nevskite (BiSe), +1.5% [1-100] uniaxial strain, lateral dimensions fixed
functional: vdW-DF3-opt1
calculated band gap: 0.00 eV

Y<sub>4</sub>SeO<sub>2</sub> in R-3m, biaxially strained by -0.5% in the (11-20) plane
functional: DFT-PBEsol
calculated band gap: 0.00 eV

AlGa<sub>3</sub>TeSe<sub>3</sub> in P3m1
functional: HSE06+D3
calculated band gap: 1.45 eV

SnPb<sub>3</sub>Se<sub>4</sub> in I-42m, in the Cd<sub>3</sub>SnSe<sub>4</sub> lattice
functional: DFT-HSE06
calculated band gap: 0.00 eV

BiGa<sub>2</sub>Ir<sub>4</sub>Nb<sub>4</sub>Sb in I-4, [110]–[001] shear strain: +2.25%
functional: DFT-r2SCAN
calculated band gap: 0.61 eV

InAgS<sub>2</sub> in Amm2
functional: DFT-HSE06
calculated band gap: 0.00 eV
lab value: InAgS2 (chalcopyrite, I-42d): band gap 1.9 eV (298 K, low-temperature form)

CaCu4In in F-43m, at 2 GPa
functional: DFT-r2SCAN
calculated band gap: 0.00 eV

CuLaOSe in P4/nmm
functional: GW (G₀W₀@HSE06)
calculated band gap: 2.74 eV
lab value: band gap 2.82 eV (tetragonal, direct)